First-principles data

Compound  Case  Method  Remark  Result
wurtzite CoO(0001) with 5.7 bridging OH per nm² (a model of native cobalt oxide)  dicarbonyl(cyclopentadienyl)(ethyl)ruthenium adsorbed, in-plane cell area 1.40 nm²  optB88-vdW//r²SCAN+rVV10  not checked against measurements; this method nearly closes the oxide's gap  E_ads of the molecule (negative = bound) -0.80 eV
clean W(110) surface  reaction C2H6Si* → CH3* + CH3Si* at a full inhibitor layer of dichlorodimethylsilane (bound by SiMe2Cl2 → SiC2H6* + 2 Cl*; 2.0 per nm²), in-plane cell area 1.48 nm²  rev-vdW-DF2//r²SCAN+rVV10  r2SCAN+rVV10 missed its lab check on layers' densities and losses; other bonds change too  activation energy 0.37 eV
methylated amorphous SiO2 with 2.8 Si-CH3/nm² and 1.4 OH/nm² (model of SiOCH)  reaction O-[C3H9Si]* + Co(iPr-amd)2 → O-Co(iPr-amd)* + [C3H9Si]iPr-amd (Co(iPr-amd)2 = bis(N,N'-diisopropylacetamidinato)cobalt) at a full inhibitor layer of (dimethylamino)trimethylsilane (bound by SiMe3(NMe2) + H* → SiC3H9* + C2H7N; 0.7 per nm²), in-plane cell area 1.45 nm²  r²SCAN+rVV10  not checked against measurements; one patch of a glass that a learned potential made; the slab may have a lower form  ETS relative to the separated reactants 1.43 eV; Ea from the adsorbed state 2.26 eV; energy of the adsorbed products relative to the separated reactants 0.46 eV; reaction energy including product desorption, relative to the separated reactants 1.27 eV
clean Cu(111) surface  reaction Ru(tmm)(CO)3 → Ru(tmm)(CO)2* + CO* (Ru(tmm)(CO)3 = tricarbonyl(trimethylenemethane)ruthenium) at a full inhibitor layer of 1-octanethiol (bound by OctSH → C8H17S* + ½ H2; 6.1 per nm²), 1.48 nm² supercell, gas pressure 10 Pa  transition-state theory on optB88-vdW//r²SCAN+rVV10  not checked against measurements; a surface atom is drawn up, over an unknown barrier; an inhibitor lifts off the surface, over an unknown barrier; from a constrained structure, not a true saddle; includes a rearrangement of the surface; the final products' energy is unknown; the inhibitors move aside, over an unknown barrier; with estimated vibrations  log10 of the net rate per site in s⁻¹ at 150 °C, for this reaction in the absence of competing ones -54.9; log10 of the net rate per site in s⁻¹ at 250 °C, for this reaction in the absence of competing ones -44.6; log10 of the net rate per site in s⁻¹ at 350 °C, for this reaction in the absence of competing ones -37.6
hydroxylated monoclinic HfO2(-111), with 2.3 terminal OH and 2.3 bridging OH per nm²  reaction [C6H6N]* + MoCl5 → Cl* + [C6H6N]MoCl4 at a full inhibitor layer of aniline (bound by aniline + OH* → C6H6N* + H2O; 4.6 per nm²), 1.31 nm² cell, gas at 10 Pa  transition-state theory on optB88-vdW//r²SCAN+rVV10  not checked against measurements; with estimated vibrations  log10 of the first-order rate constant for desorption of the gaseous product in s⁻¹ at 400 °C 12.6
clean Ru(0001) surface  reaction Hf(NMe2)4 → C8H23HfN4* + H* (by C-H scission; Hf(NMe2)4 = tetrakis(dimethylamido)hafnium) at a full inhibitor layer of octylphosphonic acid (bound by OctPO3H2 → PC8H18O3* + ½ H2; 5.7 per nm²), 1.57 nm² supercell, gas pressure 10 Pa  transition-state theory on r²SCAN+rVV10  not checked against measurements; a structure isn't fully relaxed; a surface atom is drawn up, over an unknown barrier; from a constrained structure, not a true saddle; with estimated vibrations  log₁₀ of the Arrhenius prefactor for the surface reaction starting from the adsorbed state, in s⁻¹, at 250 °C 8.6; lg(k/s⁻¹) for the reaction starting from the adsorbed state, 250 °C -84.8
TiN(100) (clean surface)  bis(ethylcyclopentadienyl)ruthenium adsorbed on a full inhibitor layer of pentanenitrile (bound by BuCN → C5H8N* + ½ H2; 2.8 per nm²), in-plane cell area 1.78 nm²  r²SCAN+rVV10  -  shortest H···H distance between the molecule and an inhibitor 2.17 Å; height of the precursor Ru atom above the topmost heavy atom of the undisturbed layer 1.6 Å; net molecular charge in the adsorbed state (Bader partitioning) 0.02 e
amorphous Al2O3 slab terminated by 7.2 F per nm²  bis(cyclopentadienyl)ruthenium adsorbed, in-plane cell area 1.11 nm²  r²SCAN+rVV10  one patch of a glass that a learned potential made; the slab has a lower form  shortest adsorbate–surface C–Al distance (C of the adsorbate, Al of the surface) 2.44 Å; net molecular charge in the adsorbed state (Bader partitioning) 0.06 e
clean Mo(110) surface  reaction [C4H10O3P]* + Mo(PhEt)2 → [C4H10O3P]Mo(PhEt)* + PhEt (Mo(PhEt)2 = bis(ethylbenzene)molybdenum) at a full inhibitor layer of butylphosphonic acid (bound by BuPO3H2 → PC4H10O3* + ½ H2; 5.9 per nm²), less one molecule per cell,, 1.54 nm² supercell, gas pressure 10 Pa  transition-state theory on r²SCAN+rVV10  not checked against measurements; from a constrained structure, not a true saddle; its electronic state is in doubt; the reference layer relaxed to a lower form; with estimated vibrations  lg(k/s⁻¹) for the reaction starting from the adsorbed state, 250 °C -37.6
amorphous Si3N4 film surface with NH2 and NH site densities of 4.3 and 4.3 nm⁻², respectively  reaction [C6H5O]* + HfCl4 → Cl* + [C6H5O]HfCl3 at a full inhibitor layer of phenol (bound by phenol → C6H5O* + H*; 1.7 per nm²), less one molecule per cell,, 1.16 nm² supercell, gas pressure 10 Pa  transition-state theory on rev-vdW-DF2//r²SCAN+rVV10  not checked against measurements; an unconfirmed saddle; its edge-sharing tetrahedra may be unusually reactive; one patch of a glass that a learned potential made; the slab has a lower form; with estimated vibrations  log10 of the net rate per site in s⁻¹ at 150 °C, for this reaction in the absence of competing ones -13.3; log10 of the net rate per site in s⁻¹ at 250 °C, for this reaction in the absence of competing ones -8.2; log10 of the net rate per site in s⁻¹ at 350 °C, for this reaction in the absence of competing ones -5.4
AlN(0001), with NH2 on three in four of the top Al atoms and NH3 on the rest, carrying the product of N-H* + Ru(EtCp)(NC4H4) → N-Ru(EtCp)* + pyrrole  reaction Ru(EtCp)* + H2 → RuH* + EtCpH, in-plane cell area 1.00 nm²  rev-vdW-DF2//r²SCAN+rVV10  not checked against measurements; the polar slab has an unscreened field; the precursor's own reaction is doubtful  energy of the adsorbed products relative to the separated reactants 1.05 eV; reaction energy including product desorption, relative to the separated reactants 3.21 eV; ΔE_des (gaseous product) 2.16 eV
bare WC(0001), ending in W  tetrakis(ethylmethylamido)hafnium adsorbed, 0.88 nm² cell  optB88-vdW//r²SCAN+rVV10  not checked against measurements; a lower, reacted state exists; crowded by its periodic images  E_ads of the molecule (negative = bound) -3.62 eV
bare Rh(111)  tetrakis(dimethylamido)hafnium adsorbed on a full inhibitor layer of butanethiol (bound by BuSH → C4H9S* + ½ H2; 7.0 per nm²), 0.99 nm² cell, gas at 10 Pa  transition-state theory on r²SCAN+rVV10  not checked against measurements; r2SCAN+rVV10's magnetism here may be an artefact; with estimated vibrations  base-10 logarithm of the equilibrium fractional coverage of the intact adsorbate at 250 °C, without reactions -10.9
bare C54-TiSi2(001) versus amorphous Si3N4 with 4.3 NH2 and 4.3 NH per nm²  initial uptake of tris(acetylacetonato)ruthenium with no inhibitor, precursor pressure of 10 Pa  transition-state theory on r²SCAN+rVV10 (no better than guessing on published processes)  this method missed its lab check on sticking probabilities; first steps on ideal surfaces, not a film's selectivity; one patch of a glass that a learned potential made; the slab has a lower form; this approach missed its lab check on selectivity; uptake on TiSi2(001) may be too high  log10(rate on TiSi2(001) / rate on Si3N4) at 150 °C 14.2; log10(rate on TiSi2(001) / rate on Si3N4) at 250 °C 13; log10(rate on TiSi2(001) / rate on Si3N4) at 350 °C 12.1
NiAl(110) (clean surface)  tricarbonyl(trimethylenemethane)ruthenium adsorbed, in-plane cell area 0.92 nm²  r²SCAN+rVV10  the adsorbed molecule has a nearly broken bond  shift in the slab cell's dipole moment caused by adsorption (positive end towards vacuum counted as positive) 0.27 e Å; Δφ on adsorption -0.51 eV; zero-point vibrational energy correction to E_ads -0.09 eV; entropy of adsorption in the harmonic approximation at 250 °C and 1 bar -220 J/(mol K)
disordered RuO2 on Ru(0001) with an OH density of 3.8 nm⁻² (ruthenium native-oxide model)  bis(tert-butylimido)bis(dimethylamido)molybdenum adsorbed, in-plane cell area 1.57 nm²  RPBE//r²SCAN+rVV10  not checked against measurements; includes a change of the surface's moments; its electronic state is in doubt; one patch of a glass that a learned potential made  E_ads of the molecule (negative = bound) 0.34 eV